Simulation summary

Cp adsorbed on Si-terminated NiSi2(111) precovered with 15.6 Si per nm² (lateral cell area: 1.15 nm²) was studied in rev-vdW-DF2, where its nearest surface Si distance from adsorbate C equals 1.95 angstrom and its max. C-C bond length (adsorbate) equals 1.48 angstrom.